DFT-PBEsol gives wurtzite AlN with B on 16.7% of the cation sites, with the dopants confined to every second basal plane (stress-free, Al40B8N48 cell, single domain) (remark: not checked against measurements) an elastic constant C11 of 369 GPa, an elastic constant C12 of 130 GPa, an elastic constant C13 of 114 GPa, an elastic constant C33 of 383 GPa and an elastic constant C44 of 118 GPa.
DFT-PBEsol gives zinc- and zirconium-codoped wurtzite Al0.75Sc0.25N, with 4.17% and 4.17% of cation sites occupied, respectively (zero pressure, one Al32Sc12Zr2Zn2N48 SQS, single-domain state) (remark: not checked against measurements) an elastic constant C11 of 296 GPa, an elastic constant C12 of 145 GPa, an elastic constant C13 of 130 GPa, an elastic constant C33 of 205 GPa and an elastic constant C44 of 91 GPa.
r2SCAN+rVV10 predicts that polar orthorhombic (Pca21) ZrO2 (monodomain (111) film at a biaxial strain of -1%, Voigt axes set with 1 on the long axis and 3 on the polarization vector counted from the fluorite structure) (remark: not checked against measurements) has an elastic constant C11 of 406 GPa, an elastic constant C22 of 395 GPa, an elastic constant C33 of 374 GPa, an elastic constant C23 of 130 GPa, an elastic constant C13 of 123 GPa and an elastic constant C12 of 164 GPa.
DFT-PBEsol gives polar orthorhombic (Pca21) ZrO2 with Mo on 12.5% of the cation sites and compensating vacancies on 6.25% of the cation sites (stress-free, one quasi-random Zr26Mo4O64 cell, single domain, axis 1 the long one and 3 along the polarization as counted from fluorite) (remark: not checked against measurements) an elastic constant C11 of 207 GPa, an elastic constant C22 of 288 GPa, an elastic constant C33 of 297 GPa, an elastic constant C23 of 98 GPa, an elastic constant C13 of 62 GPa and an elastic constant C12 of 87 GPa.
r2SCAN+rVV10 gives wurtzite Al0.83Sc0.17N with 2.08% In on the cation sublattice (zero pressure, one Al39Sc8InN48 SQS, single-domain state) (remark: not checked against measurements) an elastic constant C11 of 347 GPa, an elastic constant C12 of 144 GPa, an elastic constant C13 of 125 GPa, an elastic constant C33 of 289 GPa and an elastic constant C44 of 106 GPa.
DFT-PBEsol predicts that polar orthorhombic HfO2 containing Zr on 25% of the cation sites in a planar arrangement, adjacent cation planes normal to the b axis being filled in turn (at zero stress, Hf24Zr8O64 supercell without domain walls, tensor axes: 1 long axis, 3 along P (P = 0 in fluorite)) (remark: not checked against measurements) has an elastic constant C11 of 388 GPa, an elastic constant C22 of 394 GPa, an elastic constant C33 of 383 GPa, an elastic constant C23 of 130 GPa, an elastic constant C13 of 118 GPa and an elastic constant C12 of 153 GPa.
DFT-PBEsol gives Ce-doped polar orthorhombic ZrO2 (Pca2₁) with Ce on 6.25% of cation sites ((111) film, -3% biaxial strain, Zr30Ce2O64 SQS cell, single domain, axis 1 = long axis, axis 3 ∥ P (fluorite reference)) (remark: not checked against measurements) an elastic constant C11 of 406 GPa, an elastic constant C22 of 388 GPa, an elastic constant C33 of 359 GPa, an elastic constant C23 of 135 GPa, an elastic constant C13 of 145 GPa and an elastic constant C12 of 181 GPa.
DFT-PBEsol gives wurtzite GaN with Ca on 33.3% of the cation sites and Nb on 16.7% of the cation sites (stress-free, one quasi-random Ga24Ca16Nb8N48 cell, single domain) (remark: not checked against measurements) an elastic constant C11 of 156 GPa, an elastic constant C12 of 86 GPa, an elastic constant C13 of 70 GPa, an elastic constant C33 of 102 GPa and an elastic constant C44 of 42 GPa.
DFT (LDA) predicts that polar orthorhombic (Pca21) ZrO2 with Ba on 3.12% of the cation sites and compensating vacancies on 1.56% of the O sites ((001) film at 0% biaxial strain, one quasi-random Zr31BaO63 cell, single domain, axis 1 the long one and 3 along the polarization as counted from fluorite) (remark: not checked against measurements) has an elastic constant C11 of 380 GPa, an elastic constant C22 of 354 GPa, an elastic constant C33 of 349 GPa, an elastic constant C23 of 119 GPa, an elastic constant C13 of 121 GPa and an elastic constant C12 of 152 GPa.
DFT-r2SCAN predicts that strontium- and silicon-codoped wurtzite AlN, with 4.17% and 4.17% of cation sites occupied, respectively (zero pressure, one Al44Sr2Si2N48 SQS, single-domain state) (remark: not checked against measurements) has an elastic constant C11 of 371 GPa, an elastic constant C12 of 133 GPa, an elastic constant C13 of 106 GPa, an elastic constant C33 of 361 GPa and an elastic constant C44 of 111 GPa.
DFT-r2SCAN gives polar orthorhombic (Pca21) Hf0.5Zr0.5O2 with N on 3.12% of the anion sites and compensating vacancies on 1.56% of the O sites (zero external stress, one Hf16Zr16O61N2 SQS supercell, one domain, index 1 for the long axis and 3 for the polar axis, pointing along P relative to fluorite) (remark: not checked against measurements) an elastic constant C11 of 375 GPa, an elastic constant C22 of 397 GPa, an elastic constant C33 of 403 GPa, an elastic constant C23 of 133 GPa, an elastic constant C13 of 112 GPa and an elastic constant C12 of 145 GPa.
DFT-PBEsol gives wurtzite-phase AlN in which 2.08% of the anions are replaced by carbon and 2.08% by oxygen (σ = 0, Al48CN46O supercell, monodomain) (remark: not checked against measurements) an elastic constant C11 of 375 GPa, an elastic constant C12 of 138 GPa, an elastic constant C13 of 104 GPa, an elastic constant C33 of 330 GPa and an elastic constant C44 of 110 GPa.
DFT (LDA) gives wurtzite AlN with 8.33% Dy on the cation sublattice (zero pressure, one Al44Dy4N48 SQS, single-domain state) (remark: not checked against measurements) an elastic constant C11 of 350 GPa, an elastic constant C12 of 144 GPa, an elastic constant C13 of 121 GPa, an elastic constant C33 of 319 GPa and an elastic constant C44 of 103 GPa.
DFT-r2SCAN gives polar Pca2₁ Hf0.5Zr0.5O2 with cation-site fractions of 6.25% Ga and 6.25% Ta (zero external stress, one Hf14Zr14Ga2Ta2O64 SQS supercell, one domain, index 1 for the long axis and 3 for the polar axis, pointing along P relative to fluorite) (remark: not checked against measurements) an elastic constant C11 of 307 GPa, an elastic constant C22 of 384 GPa, an elastic constant C33 of 390 GPa, an elastic constant C23 of 127 GPa, an elastic constant C13 of 86 GPa and an elastic constant C12 of 114 GPa.
r2SCAN+rVV10 predicts that wurtzite Ga0.75Sc0.25N with 2.08% La on the cation sublattice (zero pressure, one Ga35Sc12LaN48 SQS, single-domain state) (remark: not checked against measurements) has an elastic constant C11 of 289 GPa, an elastic constant C12 of 140 GPa, an elastic constant C13 of 119 GPa, an elastic constant C33 of 261 GPa and an elastic constant C44 of 76 GPa.
DFT (LDA) predicts that w-AlN with 6.25% O on the anion sublattice and 2.08% compensating vacancies on the cation sublattice ((0001) film at -1% biaxial strain, Al47N45O3 cell, single domain) (remark: not checked against measurements) has an elastic constant C11 of 395 GPa, an elastic constant C12 of 152 GPa, an elastic constant C13 of 111 GPa, an elastic constant C33 of 380 GPa and an elastic constant C44 of 107 GPa.